| Compound | System | Theory | Outward z-displacement of N at time 5.07 fs [Å] | Outward z-displacement of N at time 10.66 fs [Å] | Outward z-displacement of N at time 16.23 fs [Å] | Outward z-displacement of N at time 25.42 fs [Å] | Outward z-displacement of N at time 39.46 fs [Å] | Outward z-displacement of N at time 59.11 fs [Å] |
|---|---|---|---|---|---|---|---|---|
| bare tetragonal W2N(001), of the β-Mo2N type | recoil ejection of N from the surface, kick along the outward normal to the N atom, which has 5 N-W bonds to the surface and is outermost, 1.46 nm² cell at 0 K, one trajectory after a recoil of 8.519 eV | r2SCAN molecular dynamics | 0.54 | 1.07 | 1.51 | 2.03 | 2.55 | 3.07 |